First-principles data

With DFT (PBEsol), we obtain for the (110) surface of Bi3Te2Se2 (C2/m) (12.5 Å film) an E<sub>vac</sub> − E<sub>F</sub> of 4.2 eV. Calculations on the (100) surface of MnNi2Zn (I4/mmm) (7.5 Å film) with WC yield an E<sub>vac</sub> − E<sub>F</sub> of 4.3 eV. With DFT (PBEsol), we obtain for a (100) film of YNiSiN (about 7 Å thick (on the ordered crystal's own axes), with Co for the outermost Ni) an E<sub>vac</sub> − E<sub>F</sub> of 3.8 eV. With TM, we obtain for a (100)-oriented surface of rhodium monoarsenide (RhAs) (Pnma) (11.2 Å film) an E<sub>vac</sub> − E<sub>F</sub> of 4.9 eV. With hybrid DFT (HSE06), we obtain for a (110) film of VNi (about 9 Å thick ({100} on the underlying cubic axes), with Pt for the outermost Ni) an E<sub>vac</sub> − E<sub>F</sub> of 4.8 eV. Calculations on a (100)-oriented surface of Ca<sub>2</sub>CuFeO<sub>3</sub>Se (P4/nmm) (3.8 Å film) with hybrid DFT (HSE06) yield an E<sub>vac</sub> − E<sub>F</sub> of 3.7 eV. With hybrid DFT (HSE06), we obtain for the (001) surface of HfTa5W6 (Immm) (20.5 Å film) an E<sub>vac</sub> − E<sub>F</sub> of 5.0 eV. Calculations on a (100)-oriented surface of Hf<sub>2</sub>IrSi<sub>2</sub> (Immm) (3.8 Å film) with DFT (r2SCAN) yield an E<sub>vac</sub> − E<sub>F</sub> of 4.4 eV. Calculations on a (0001)-oriented surface of tin (Sn) (P6<sub>3</sub>/mmc) (15.1 Å film, hydrogen-capped) with WC yield an E<sub>vac</sub> − E<sub>F</sub> of 4.5 eV. Calculations on a (100)-oriented surface of HfZr<sub>5</sub>N<sub>5</sub> (C2/m) (14.5 Å film) with DFT (r2SCAN) yield an E<sub>vac</sub> − E<sub>F</sub> of 2.9 eV. Calculations on a (11-20)-oriented surface of Au<sub>2</sub>GeSb (R-3m) (7.9 Å film) with r2SCAN+SOC yield an E<sub>vac</sub> − E<sub>F</sub> of 4.7 eV. Calculations on a (100)-oriented surface of Nb<sub>3</sub>Ge<sub>2</sub> (P4/mbm) (3.4 Å film) with r2SCAN+D3(BJ) yield an E<sub>vac</sub> − E<sub>F</sub> of 4.3 eV. With HISS, we obtain for a (110)-oriented surface of Rh<sub>2</sub>NiAl (Fm-3m) (6.2 Å film) an E<sub>vac</sub> − E<sub>F</sub> of 4.7 eV. Calculations on a (010)-oriented surface of Au<sub>4</sub>GeBi<sub>2</sub> (P2<sub>1</sub>/m) (9.2 Å film) with DFT (r2SCAN) yield an E<sub>vac</sub> − E<sub>F</sub> of 4.6 eV. With DFT (LDA), we obtain for a (110)-oriented surface of W<sub>2</sub>MoCo<sub>3</sub> (Pmm2) (8.5 Å film) an E<sub>vac</sub> − E<sub>F</sub> of 5.2 eV. With mBEEF, we obtain for a (110)-oriented surface of RhCo<sub>2</sub>Ni<sub>2</sub>Al<sub>5</sub> (P4/mmm) (8.1 Å film) an E<sub>vac</sub> − E<sub>F</sub> of 5.0 eV. With hybrid DFT (HSE06), we obtain for a (10-11)-oriented surface of Mg<sub>4</sub>YCu<sub>2</sub> (R-3m) (12.2 Å film) an E<sub>vac</sub> − E<sub>F</sub> of 3.7 eV. With hybrid DFT (HSE06), we obtain for the (001) surface of Ca8Mg2Rh (C2/m) (20.1 Å film) an E<sub>vac</sub> − E<sub>F</sub> of 2.9 eV. With DFT (PBEsol), we obtain for carbon-site phosphorus (P<sub>C</sub>) in a sheet of Nb<sub>2</sub>CSe<sub>2</sub> (1 in 9) an E<sub>vac</sub> − E<sub>F</sub> of 5.0 eV. With DFT (LDA), we obtain for Cl substituting for Se in a sheet of HfSe2 (1 in 32) an E<sub>vac</sub> − E<sub>F</sub> of 5.2 eV. With DFT (PBEsol), we obtain for a (110)-oriented surface of CoCu<sub>2</sub>Al<sub>2</sub> (I4mm) (6.3 Å film) an E<sub>vac</sub> − E<sub>F</sub> of 4.8 eV. Calculations on a (100)-oriented surface of SrCo<sub>2</sub>N<sub>2</sub> (I4/mcm) (9.0 Å film) with r2SCAN+rVV10 yield an E<sub>vac</sub> − E<sub>F</sub> of 3.5 eV. Calculations on a (101)-oriented surface of Sc<sub>2</sub>Sb (P4/nmm) (7.3 Å film) with DFT (PBEsol) yield an E<sub>vac</sub> − E<sub>F</sub> of 2.6 eV. With DFT (r2SCAN), we obtain for a (110)-oriented surface of TaCoCuAl (P4mm) (4.0 Å film) an E<sub>vac</sub> − E<sub>F</sub> of 4.5 eV.